Computed values

## hydrogen interstitial (H_i) in a-In-Hf-Zn-O with In:Hf:Zn = 3:1:2, EF at the CBM, referenced to ½H2
DFT (r2SCAN) results
remark: a learned potential made the glass; not checked against measurements; some of its traps are shallow in r2SCAN, and may ionise in a larger cell
standard deviation over sites of the formation energy (charge -1): 0.31 eV

## O vacancy in amorphous In2O3 (in cells of 150 atoms), EF at the CBM, referenced to ½O2
DD-PBE0 results
remark: a learned potential made the glass; not checked against measurements
standard deviation over sites of the formation energy (charge +2): 0.43 eV

## O vacancy occupied by a single H atom in amorphous In-Al-Zn-O (In:Al:Zn = 3:1:2), at EF = E_CBM, against ½O2 and ½H2
DD-PBE0 results
remark: a learned potential made the glass; not checked against measurements
standard deviation over sites of the formation energy (charge +1): 0.61 eV

## substitutional H on an O site in amorphous indium tungsten oxide (In/W = 14/1), at EF = E_CBM, against ½O2 and ½H2
hybrid DFT (HSE06) results
remark: a learned potential made the glass; not checked against measurements; single trapped electrons weren't searched, and may be lower in hybrids; some of its traps are shallow in r2SCAN, and may ionise in a larger cell; at some sites another trap is over 1 eV lower
standard deviation over sites of the formation energy (charge -1): 0.65 eV